At the r²SCAN level, K2PdH6 (#225) shows a lowest zone-center optical phonon frequency (negative if imaginary) of 117.9 cm-1, an average electronic part of the relative permittivity of 2.750, a directionally averaged long-wavelength refractive index of 1.658 and a Δn (ne − no) of 0.000.

At the GW (G₀W₀@r²SCAN) level, AgSbF6 (R-3) shows a calculated direct gap Eg,dir of 5.057 eV.

According to r²SCAN, BaPbBO3Br (#143) (remark: doubtful: the cell and its end members may not have kept one structure) has a ΔH_mix relative to Pb2BO3Br (P321) and Ba2BO3Br (P321) of -44.66 meV atom⁻¹.

According to r²SCAN, Ru2Al3 (#139) ((110) in-plane biaxial strain of -3%) has a lowest zone-center optical phonon frequency (negative if imaginary) of 142.6 cm-1.

At the HSEsol level, Li2HgTe2 (#139) shows a calculated direct gap Eg,dir of 1.129 eV and a median optical transition energy of 4.896 eV.

According to optB88-vdW, BaIn4GeSi2 (#123) has a cell volume per atom of 27.5 Å3/atom.

According to PET-OMat-S (machine-learned potential), KNaAsH (#156) has a cell volume per atom of 25.6 Å3/atom.

According to LDA, Li2O (Fm-3m) (+1.5% uniaxial strain along [111]) has a CBM effective mass of 0.50 mₑ.